Simulation summary

| formula | symmetry | system | functional | result |
|---|---|---|---|---|
| Ba2NiSi3 (10-10) | No. 189 | non-spin-polarized | r²SCAN | WF 2.22 eV |
| B2 RuGa | Pm-3m | - | r²SCAN | magnetization M 0.00 Bohr magnetons per atom |
| BiO6PbY (0001) | No. 149 | - | r²SCAN | ionisation energy I at the semilocal level 8.53 eV; electron affinity at the semilocal level 6.68 eV |
| CoSn2 (110) | No. 140 | non-spin-polarized | r²SCAN | WF 4.46 eV |